Simulation summary

Q: What does GGA-PBEsol give for Va_Sr⁰ in monoclinic SrYPt₂Ga₂ [C2/m] (24-atom cell)?
A: The density of states within about 0.4 eV of the Fermi level is 0.611 states/eV per atom.

Q: What does DD-r²SCANH give for cubic Ba₄S₃O [P-43m]?
A: The computed band gap is 4.28 eV.

Task: estimate the HSE result for the (10-10) trigonal FeCo₃Pd₂ surface [P-3m1] (9.1 Å film) (remark: doubtful: it includes the strain energy of another functional's geometry).
Answer: surface energy 1.66 J/m²

Task: estimate the r²SCAN+rVV10 result for orthorhombic YCoGe₂ [Cmcm].
Answer: density of states within about 0.2 eV of the Fermi level 0.438 states/eV per atom

Q: What does SevenNet-l3i5 (machine-learned potential) give for tetragonal PtNi₈ [I4/mmm]?
A: The formation energy is -0.03 eV per atom.

Q: What does HISS give for the (11-20) rhombohedral Pt₂NiAg surface [R-3m] (8.2 Å film) (remark: doubtful: it includes the strain energy of another functional's geometry)?
A: The surface energy is 1.71 J/m².

Q: What does BLYP give for the (110) cubic WRu₂Al surface [Fm-3m] (8.6 Å film)?
A: The work function is 4.07 eV.

Task: estimate the HSE03 result for the (100) surface of ZrTi4Ir [C2/m] (8.1 Å film).
Answer: work function 3.49 eV

Task: estimate the PET-OMat-S (machine-learned potential) result for monoclinic Ru₄NiAl₂Ge₃ [Cm].
Answer: bulk modulus 193 GPa

Task: estimate the mBEEF result for Va_Ga⁰ (site 4 of 4) in monoclinic Ga₂AlP₃ [Pm] (24-atom cell) (remark: doubtful: the moment doesn't fit the electron count, so bands are partly filled on this k-mesh).
Answer: net spin moment of the cell 1.469 μB and largest spin moment on one atom 0.182 μB

Q: What does r²SCAN give for tetragonal BaLaNiRuO₆ [I-4]?
A: The net magnetic moment is 0.50 μB per atom.

Task: estimate the PET-OMat-S (machine-learned potential) result for Va_Ti⁰ (next to 8 Ti and 4 Zn) in tetragonal Ti₆CuZn [P4/mmm] (32-atom cell, from the pure elements).
Answer: formation energy 1.96 eV

Task: estimate the GGA-PBEsol result for Cu_Rh in tetragonal TaRh₂Zn [I4/mmm] (1 in 16).
Answer: density of states within about 0.4 eV of the Fermi level 0.384 states/eV per atom

Task: estimate the HSE result for Va_Fe⁰ in monoclinic FeSeS [P2₁/c] (24-atom cell).
Answer: computed widest gap near the Fermi level 1.305 eV and computed gap between filled and empty levels 0.271 eV

Task: estimate the GGA-PBEsol result for tetragonal CuTiGe [I4/mmm].
Answer: volume 14.2 Å³ per atom

Q: What does HSE give for hexagonal ruthenium monoboride [P-6m2]?
A: The density of states within about 0.4 eV of the Fermi level is 0.210 states/eV per atom.

Q: What does v2-sregTM give for monoclinic TiSnS₂Se₂ [C2/m]?
A: The density of states within about 0.4 eV of the Fermi level is 0.281 states/eV per atom.

Q: What does r²SCAN+SOC give for Sc3IrRh2Sn3 [P-62m] (remark: doubtful: it includes the strain energy of another functional's geometry)?
A: The formation energy is -0.87 eV per atom.

Q: What does SCAN+rVV10 give for the (11-20) rhombohedral ZnIn₄P₄S surface [R3m] (8.2 Å film) (remark: doubtful: it includes the strain energy of another functional's geometry)?
A: The surface energy is 0.73 J/m².

Task: estimate the PET-MAD-S 1.6+D3(BJ) (machine-learned potential) result for triclinic HgPF₆Br [P1].
Answer: bulk modulus 24 GPa

Task: estimate the GGA-PBEsol result for P_Te in orthorhombic CsHg₂GaTe₄ [I222] (1 in 16).
Answer: net spin moment of the cell 1 μB and largest spin moment on one atom 0.405 μB

Task: estimate the PBEsol+DMFT result for the (100) tetragonal dichromium boride surface (7.6 Å film).
Answer: largest lasting moment of a d shell in the paramagnet 3.847 μB and largest instantaneous moment of a d shell 4.027 μB

Q: What does DFT-LDA give for monoclinic HfPtSe₃Te [C2/m]?
A: The computed band gap is 0.00 eV.

Task: estimate the SCAN result for PtS2 [R-3m].
Answer: hole mass (harmonic mean over directions) 1.029 m_e